AM05 gives Ge8InMg3 [R-3m] a cell volume per atom of 21.5 Å^3/atom.

HSE06 predicts that Cu2Ni [C2/m] has a cell volume per atom of 11.4 Å^3/atom.

PET-OMAD-S+D3(BJ) (machine-learned potential) predicts that Cl6Cu2Sn [R3] has a cell volume per atom of 21.4 Å^3/atom.

PET-MAD-S 1.6 (machine-learned potential) predicts that CaGa3Ru2 [P6/mmm] has a cell volume per atom of 17.4 Å^3/atom.